Cd substituting for Al in BaAlBO3F2 [P-62c] (1 in 6) was studied in r2SCAN+D3(BJ)-ATM, where its M_tot per cell equals 1 μ_B and its largest on-site spin moment equals 0.155 μ_B.

Within DFT (r2SCAN), Au incorporated on the Mg sublattice in tetragonal Zn2BeMgO4 [I-42m, No. 121] (substituted fraction x = 1/4) is found to have a reflectance at 589 nm of 10.33 %, a refractive index at 589 nm of 1.900, an optical extinction coefficient at a wavelength of 589 nm of 0.257, a refractive index at 193 nm of 2.000 and an optical extinction coefficient at a wavelength of 193 nm of 0.479.

Within DFT (r2SCAN), a neutral missing Sr atom in cubic TaTiSr2O6 [Fm-3m, No. 225] (30-atom simulation cell, with respect to the elemental phases) is found to have an E_form of 3.04 eV.

Within r2SCAN+SOC, a neutral Re-on-Si antisite (6-fold site) in TaReSi [P31m] (27-atom cell, from the pure elements) is found to have an E_form of 2.57 eV.

Within DFT (PBEsol), the (10-10) face of trigonal ZrTl2F6 [P-3m1, No. 164] (film thickness 10.5 Å) is found to have an EA of 2.16 eV.

Pt incorporated on the Ag sublattice in orthorhombic AgRb2Br3 [Pnma, No. 62] (substituted fraction x = 1/8) was studied in DFT (r2SCAN), where its unit-cell parameter a equals 9.504 Å, its length of lattice vector b equals 4.735 Å, its unit cell dimension c equals 18.81 Å, its ⟨d⟩ from the doped site to its 4 NNs equals 2.620 Å and its relative variation of the volume per atom equals 0.142 %.

Within DFT (r2SCAN), monoclinic TiHfMnIn2S6 [C2, No. 5] (remark: doubtful: the gap is so narrow that the bands may be inverted) is found to have an electron band mass of 0.77 mₑ.

The (001) face of monoclinic Sn3AsTe2 [C2/m, No. 12] (film thickness 13.1 Å) was studied in DFT (PBEsol), where its average DOS within approximately ±0.2 eV of the Fermi level equals 0.450 states/eV per atom.

Within PET-OMat-S (machine-learned potential), Mo substituting for Si in TaSi2 [P3112] (1 in 18) is found to have a substitution energy E_sub of 1.89 eV.

rhombohedral CuNiCa2 [R3m, No. 160] was studied in WC, where its lowest q = 0 optical phonon frequency ν_opt (minus sign if imaginary) equals 122.3 cm⁻¹.

The (001) face of orthorhombic ZrZn2Ge2 [Cmcm, No. 63] (film thickness 5.7 Å) was studied in HISS, where its E_vac − E_F equals 4.57 eV.

Mn incorporated on the Ni sublattice (next to 4 Al and 8 Ni) in orthorhombic Al3Ni5 [Cmmm, No. 65] (substituted fraction x = 1/20) was studied in DFT (r2SCAN), where its unit-cell parameter a equals 6.471 Å, its length of lattice vector b equals 7.519 Å, its unit cell dimension c equals 3.773 Å, its ⟨d⟩ from the doped site to its 12 NNs equals 2.564 Å and its relative variation of the volume per atom equals 1.191 %.

Within HISS, an atomically thin sheet of monoclinic ScClI2 [C2/m, No. 12] (2-layer slab) is found to have a calculated direct band gap of 3.784 eV.

Within DFT (r2SCAN), the (11-20) face of hexagonal chromium dinitride [P-6m2, No. 187] (film thickness 9.4 Å) (remark: doubtful) is found to have an average nearest-neighbor distance of 1.521 Å, a film thickness t from the outermost nuclear positions of 8.187 Å and a smallest interatomic separation of 1.236 Å.

Within MACE-MPA-0 (machine-learned potential), monoclinic Al3Ag8 [C2/m, No. 12] is found to have an enthalpy of formation of -0.06 eV/atom.

Within HISS, the (100) face of tetragonal Zn2Rh2Y [P4/mbm, No. 127] (film thickness 10.8 Å) is found to have an E_vac − E_F of 4.36 eV.

Within hybrid DFT (HSE06), the (010) face of orthorhombic Cu2Pt3Fe [Cmmm, No. 65] (film thickness 17.5 Å) is found to have an average DOS within approximately ±0.2 eV of the Fermi level of 0.262 states/eV per atom, a near-E_F spin polarization of -18.00 % and a largest on-site spin moment of 3.824 μ_B.

Within hybrid DFT (HSE06), the (001) face of orthorhombic TiSc2O5 [Cmcm, No. 63] (film thickness 10.0 Å) is found to have a surface energy σ of 1.00 J/m².

Within DFT (r2SCAN), the neutral H interstitial in α-cristobalite germania [P41212, No. 92] (24-atom cell, Ge-rich growth conditions) is found to have an E_form of 1.79 eV.

Experimentally, ZnSe (F-43m) has an ionisation energy of 6.7 eV (approximate). Within DFT (LDA), the (101) face of tetragonal zinc(II) selenide [P42/mnm, No. 136] (film thickness 10.4 Å) is found to have an IP of 5.90 eV.

Within BLYP, the (110) face of cubic OsSr2H6 [Fm-3m, No. 225] (film thickness 5.3 Å) is found to have a calculated direct band gap of 1.682 eV.

Within DFT (r2SCAN), a neutral missing Ta atom (site 1 of 2) in hexagonal V2Ta3N5 [P-6m2, No. 187] (40-atom simulation cell) is found to have an average DOS within approximately ±0.4 eV of the Fermi level of 0.192 states/eV per atom.

Ag2CoIrTe4 [P2/m] was studied in MS0, where its average DOS within approximately ±0.4 eV of the Fermi level equals 0.199 states/eV per atom.

Fe incorporated on the Cu sublattice in trigonal ZnCu2Y3Mg3 [P31m, No. 157] (substituted fraction x = 1/6) was studied in DFT (PBEsol), where its average DOS within approximately ±0.4 eV of the Fermi level equals 0.810 states/eV per atom.